Compound & Symmetry & Functional & Remark & Result \\
\hline
Hf4Sb2AsP & P-3m1 & PET-OMAD-S (machine-learned potential) & - & G_H 66.43 GPa; Young's modulus (Voigt–Reuss–Hill average) 168.3 GPa; second-order elastic constant C11 174.8 GPa; second-order elastic constant C12 74.42 GPa; second-order elastic constant C13 101.1 GPa; second-order elastic constant C33 186.3 GPa \\
scandium gold oxide ScAu3O6 & P-1 & SevenNet-0+D3(BJ) (machine-learned potential) & - & G_H 32.73 GPa; Young's modulus (Voigt–Reuss–Hill average) 87.15 GPa; Poisson's ratio from the Hill-averaged bulk and shear moduli 0.331 \\
strontium yttrium gold selenide SrYAuSe3 & P21/m & PET-OMat-S (machine-learned potential) & - & G_H 16.49 GPa; Young's modulus (Voigt–Reuss–Hill average) 43.90 GPa; Poisson's ratio from the Hill-averaged bulk and shear moduli 0.331; longitudinal sound velocity v_l (polycrystalline) 3.196 km s⁻¹; speed of sound (shear waves, polycrystal) 1.607 km s⁻¹; elastic Debye temperature θ_D 180.1 K \\
GaAl2P2As & I-4m2 & DFT (LDA) & - & G_H 46.65 GPa; Young's modulus (Voigt–Reuss–Hill average) 118.5 GPa; second-order elastic constant C11 157.8 GPa; second-order elastic constant C12 35.59 GPa \\
BaAuIn3 intermetallic & I4mm & MACE-MPA-0 (machine-learned potential) & - & G_H 16.72 GPa; Young's modulus (Voigt–Reuss–Hill average) 43.72 GPa; second-order elastic constant C11 54.87 GPa; second-order elastic constant C12 20.81 GPa; second-order elastic constant C13 33.31 GPa; second-order elastic constant C33 60.85 GPa \\
yttrium bismuth selenide Y6BiSe5 & C2/m & PET-OMat-S (machine-learned potential) & - & G_H 27.82 GPa; Young's modulus (Voigt–Reuss–Hill average) 73.62 GPa; Poisson's ratio from the Hill-averaged bulk and shear moduli 0.323; longitudinal sound velocity v_l (polycrystalline) 4.139 km s⁻¹; speed of sound (shear waves, polycrystal) 2.116 km s⁻¹; elastic Debye temperature θ_D 240.3 K \\
indium aluminum gallium antimonide In3AlGa2Sb6 & P31m & DFT-r2SCAN & - & G_H 26.38 GPa; Young's modulus (Voigt–Reuss–Hill average) 66.71 GPa; mixing enthalpy with respect to P3m1 InGaSb2 and P3m1 InAlSb2 1.593 meV per atom; Poisson's ratio from the Hill-averaged bulk and shear moduli 0.265; empirical Vickers hardness estimate 3.983 GPa; longitudinal sound velocity v_l (polycrystalline) 3.923 km s⁻¹ \\
Zr6CN2 & P-31m & MACE-MPA-0 (machine-learned potential) & doubtful: the cell is unstable against strain in DFT & G_H 66.33 GPa; Young's modulus (Voigt–Reuss–Hill average) 170.3 GPa; second-order elastic constant C11 264.9 GPa; second-order elastic constant C12 67.23 GPa; second-order elastic constant C13 72.10 GPa; second-order elastic constant C33 232.2 GPa \\
calcium rhodium nitride CaRhN & P4/mmm & PET-MAD-S 1.6 (machine-learned potential) & - & G_H 40.98 GPa; Young's modulus (Voigt–Reuss–Hill average) 108.9 GPa; second-order elastic constant C11 84.25 GPa; second-order elastic constant C12 73.43 GPa; second-order elastic constant C13 68.40 GPa; second-order elastic constant C33 617.7 GPa \\
Nb4GeC2Sb & P-6m2 & PET-OMAD-S (machine-learned potential) & - & G_H 84.96 GPa; Young's modulus (Voigt–Reuss–Hill average) 219.5 GPa; second-order elastic constant C11 265.6 GPa; second-order elastic constant C12 118.0 GPa; second-order elastic constant C13 137.9 GPa; second-order elastic constant C33 263.7 GPa \\
PtCo3Ni intermetallic & Cm & PET-OMat-S (machine-learned potential) & - & G_H 99.14 GPa; Young's modulus (Voigt–Reuss–Hill average) 256.3 GPa; Poisson's ratio from the Hill-averaged bulk and shear moduli 0.293; longitudinal sound velocity v_l (polycrystalline) 5.348 km s⁻¹; speed of sound (shear waves, polycrystal) 2.896 km s⁻¹; elastic Debye temperature θ_D 419.1 K \\
Ca2LaInSeS3 & Pm & DFT-PBEsol & - & G_H 23.89 GPa; Young's modulus (Voigt–Reuss–Hill average) 61.93 GPa; maximum zone-centre phonon frequency ω_max of the modelled cell 244.3 cm⁻¹; mixing enthalpy with respect to P2/m Ca2LaInSe4 and P2/m Ca2LaInS4 0.330 meV per atom; Poisson's ratio from the Hill-averaged bulk and shear moduli 0.296; longitudinal sound velocity v_l (polycrystalline) 4.433 km s⁻¹ \\
ZrNbFeCo3 intermetallic & R3m & PET-OMat-S (machine-learned potential) & - & G_H 77.05 GPa; Young's modulus (Voigt–Reuss–Hill average) 199.8 GPa; maximum zone-centre phonon frequency ω_max of the modelled cell 327.1 cm⁻¹; mixing enthalpy with respect to F-43m ZrNbCo4 and F-43m ZrNbFe4 -0.016 meV per atom; Poisson's ratio from the Hill-averaged bulk and shear moduli 0.296; longitudinal sound velocity v_l (polycrystalline) 5.558 km s⁻¹ \\
Ba2Sr2Se3Te & I4/mmm & DFT-HSE06 & - & G_H 23.29 GPa; Young's modulus (Voigt–Reuss–Hill average) 57.97 GPa; second-order elastic constant C11 84.53 GPa; second-order elastic constant C12 12.77 GPa; second-order elastic constant C13 13.88 GPa; second-order elastic constant C33 90.50 GPa \\
Ti4MoCo3 & P4/mmm & PET-OMat-S (machine-learned potential) & - & G_H 52.46 GPa; Young's modulus (Voigt–Reuss–Hill average) 141.9 GPa; second-order elastic constant C11 235.4 GPa; second-order elastic constant C12 154.1 GPa; second-order elastic constant C13 107.4 GPa; second-order elastic constant C33 244.1 GPa \\
cadmium mercury sulfide CdHg2S3 & Cc & PET-MAD-S 1.6+D3(BJ) (machine-learned potential) & - & G_H 11.45 GPa; Young's modulus (Voigt–Reuss–Hill average) 32.25 GPa; Poisson's ratio from the Hill-averaged bulk and shear moduli 0.408; longitudinal sound velocity v_l (polycrystalline) 3.335 km s⁻¹; speed of sound (shear waves, polycrystal) 1.315 km s⁻¹; elastic Debye temperature θ_D 150.8 K \\
BaSeS & Cc & optB88-vdW & - & G_H 12.68 GPa; Young's modulus (Voigt–Reuss–Hill average) 33.96 GPa; maximum zone-centre phonon frequency ω_max of the modelled cell 314.9 cm⁻¹; mixing enthalpy with respect to C2/c BaS2 and C2/c BaSe2 19.02 meV per atom; Poisson's ratio from the Hill-averaged bulk and shear moduli 0.339; longitudinal sound velocity v_l (polycrystalline) 3.499 km s⁻¹ \\
Ni6Ag2Co3CuSn4 & Cm & PET-OMat-S (machine-learned potential) & - & G_H 42.24 GPa; Young's modulus (Voigt–Reuss–Hill average) 114.9 GPa; maximum zone-centre phonon frequency ω_max of the modelled cell 231.8 cm⁻¹; mixing enthalpy with respect to Pm Ni3AgCu2Sn2 and Pm Ni3AgCo2Sn2 9.430 meV per atom; Poisson's ratio from the Hill-averaged bulk and shear moduli 0.360; longitudinal sound velocity v_l (polycrystalline) 4.502 km s⁻¹ \\
CrCoNiPt intermetallic & Pmmm & PET-OMat-S (machine-learned potential) & - & G_H 109.4 GPa; Young's modulus (Voigt–Reuss–Hill average) 266.6 GPa; mixing enthalpy with respect to P4/mmm CrCoPt2 and P4/mmm CrCoNi2 -17.40 meV per atom; Poisson's ratio from the Hill-averaged bulk and shear moduli 0.218; longitudinal sound velocity v_l (polycrystalline) 4.995 km s⁻¹; speed of sound (shear waves, polycrystal) 2.999 km s⁻¹ \\
CsKCa2Bi2 intermetallic & P4mm & DFT-PBEsol & - & G_H 8.03 GPa; Young's modulus (Voigt–Reuss–Hill average) 20.86 GPa; second-order elastic constant C11 34.93 GPa; second-order elastic constant C12 5.23 GPa; second-order elastic constant C13 12.21 GPa; second-order elastic constant C33 26.53 GPa \\
Ti3WCu2 intermetallic & P4/mmm & EAM (force field) & doubtful: it relaxed to a cell whose proportions differ from the given one's by over 8% & G_H 56.87 GPa; Young's modulus (Voigt–Reuss–Hill average) 150.4 GPa; second-order elastic constant C11 187.7 GPa; second-order elastic constant C12 120.7 GPa; second-order elastic constant C13 121.8 GPa; second-order elastic constant C33 168.3 GPa \\
CoAg3Cu2 intermetallic & C2/m & EAM (force field) & - & G_H 36.69 GPa; Young's modulus (Voigt–Reuss–Hill average) 100.1 GPa; Poisson's ratio from the Hill-averaged bulk and shear moduli 0.364; longitudinal sound velocity v_l (polycrystalline) 4.225 km s⁻¹; speed of sound (shear waves, polycrystal) 1.955 km s⁻¹; elastic Debye temperature θ_D 267.7 K \\
W4MoS6Te4 & Cm & PET-MAD-S 1.6+D3(BJ) (machine-learned potential) & - & G_H 26.00 GPa; Young's modulus (Voigt–Reuss–Hill average) 64.78 GPa; Poisson's ratio from the Hill-averaged bulk and shear moduli 0.246 \\
Sc4P3Se & Pm-3m & MACE-MPA-0 (machine-learned potential) & - & G_H 71.04 GPa; Young's modulus (Voigt–Reuss–Hill average) 171.1 GPa; second-order elastic constant C11 231.8 GPa; second-order elastic constant C12 28.84 GPa; second-order elastic constant C44 55.76 GPa; maximum zone-centre phonon frequency ω_max of the modelled cell 304.8 cm⁻¹ \\
Li3Hg2In3Se6S2 & P1 & DFT-HSE06 & - & G_H 16.11 GPa; Young's modulus (Voigt–Reuss–Hill average) 42.43 GPa; mixing enthalpy with respect to P-4 Li3Hg2In3Se8 and P-4 Li3Hg2In3S8 2.189 meV per atom; Poisson's ratio from the Hill-averaged bulk and shear moduli 0.317; longitudinal sound velocity v_l (polycrystalline) 3.408 km s⁻¹; speed of sound (shear waves, polycrystal) 1.765 km s⁻¹ \\
NaLi2Ca6N3Te3 & C2/m & PET-OMAD-S+D3(BJ) (machine-learned potential) & - & G_H 49.67 GPa; Young's modulus (Voigt–Reuss–Hill average) 117.3 GPa; maximum zone-centre phonon frequency ω_max of the modelled cell 502.1 cm⁻¹; mixing enthalpy with respect to P4/mmm LiCa2NTe and P4/mmm NaCa2NTe -0.943 meV per atom; Poisson's ratio from the Hill-averaged bulk and shear moduli 0.181; longitudinal sound velocity v_l (polycrystalline) 5.624 km s⁻¹ \\
Si6CSn4Ge & P1 & SevenNet-0 (machine-learned potential) & - & G_H 22.83 GPa; Young's modulus (Voigt–Reuss–Hill average) 61.43 GPa; maximum zone-centre phonon frequency ω_max of the modelled cell 553.5 cm⁻¹; mixing enthalpy with respect to C2 Si6CGe5 and C2 Si6CSn5 3.940 meV per atom; Poisson's ratio from the Hill-averaged bulk and shear moduli 0.345; longitudinal sound velocity v_l (polycrystalline) 4.657 km s⁻¹ \\
CoTi2Ge2 & P4/mbm & PET-OMat-S (machine-learned potential) & - & G_H 84.92 GPa; Young's modulus (Voigt–Reuss–Hill average) 213.3 GPa; second-order elastic constant C11 244.4 GPa; second-order elastic constant C12 109.2 GPa; second-order elastic constant C13 100.1 GPa; second-order elastic constant C33 208.9 GPa \\
CuBS2 & P21 & DFT-PBEsol & - & G_H 39.92 GPa; Young's modulus (Voigt–Reuss–Hill average) 101.1 GPa; Poisson's ratio from the Hill-averaged bulk and shear moduli 0.267; longitudinal sound velocity v_l (polycrystalline) 5.754 km s⁻¹; speed of sound (shear waves, polycrystal) 3.244 km s⁻¹; elastic Debye temperature θ_D 434.2 K \\
MgCdTe2 & I-42d & MACE-MPA-0 (machine-learned potential) & - & G_H 11.87 GPa; Young's modulus (Voigt–Reuss–Hill average) 31.76 GPa; second-order elastic constant C11 42.14 GPa; second-order elastic constant C12 27.95 GPa; second-order elastic constant C13 28.11 GPa; second-order elastic constant C33 41.29 GPa \\
Sc3Ru3Ge2Si & P-62m & SevenNet-0 (machine-learned potential) & - & G_H 38.52 GPa; Young's modulus (Voigt–Reuss–Hill average) 106.6 GPa; second-order elastic constant C11 205.0 GPa; second-order elastic constant C12 139.6 GPa; second-order elastic constant C13 128.0 GPa; second-order elastic constant C33 178.9 GPa \\
ordered GaAs0.8Sb0.2 & I-4m2 & SevenNet-0 (machine-learned potential) & - & G_H 22.30 GPa; Young's modulus (Voigt–Reuss–Hill average) 58.60 GPa; second-order elastic constant C11 85.91 GPa; second-order elastic constant C12 30.62 GPa; second-order elastic constant C13 40.69 GPa; second-order elastic constant C33 75.92 GPa \\